DFT results

r2SCAN (VASP, on a learned potential's structure, mesh: 2) gives the Si(0)-Si(III)-O hop of H at the interface of (110) silicon with SiO2 (structural model H, entry 52, 2.31 Å Si-Si bond, 146° Si-O-Si angle, strain +1.0%, system charge +1) a final-state energy relative to the initial state of the hop of 0.330 eV.

HSE06 (VASP, unrelaxed) predicts that substitutional P on Si site 4 of plane 5, with 4 Si nearest neighbors, in sample 14 of an amorphous Ti0.50Si0.50 contact to Si has a dopant segregation energy referenced to the bulk of -0.11 eV and an n-SBH change of -0.836 eV.